Computed values

According to PBE+D3(BJ), ordered SnS1.5Se0.5 [P3m1] (under biaxial strain of +2% in the (0001) plane, other dimensions fixed) has a hole mass (harmonic mean over directions) of 0.611 m_e, an energy relative to the unstrained cell of 8.162 meV/atom and a mean in-plane stress, positive in tension of 2.742 GPa.